Computed values

Within r2SCAN meta-GGA, NiZnSb (P4/nmm) is found to have a bulk modulus B_0 of 103 GPa. Within GGA-PBEsol, Mo4RuPd3 (P4mm) is found to have a mass per unit volume of 11.30 g/cm^3, an energy above the convex hull of competing phases of 98 meV/atom and a Fermi-level density of states of 0.60 per eV per atom. Within r2SCAN meta-GGA, Pt2CoAl (P4/mmm) is found to have a bulk modulus B_0 of 213 GPa. Within r2SCAN+D4, ZrAs3 (P21/m) is found to have a magnetic moment of 0.00 Bohr magnetons per atom. The (11-20) surface of CuRuO2 (R-3m) was studied in DFT-LDA, where its vacuum work function equals 4.76 eV. Within r2SCAN meta-GGA, Pt2Si3 (P21/c) (element: Pt) is found to have a surface energy of the most stable facet and termination of 1.27 J m⁻² and a proportion of platinum on the lowest-energy crystal face as viewed from above of 33 %. The (0 0 1) surface of Co4IrPt4 (I4/mmm) was studied in r2SCAN meta-GGA, where its E_ad of O using r²SCAN equals 1.76 eV. Within r2SCAN+rVV10, CaO3 (Aea2) is found to have a heat of formation of -1.60 eV/atom.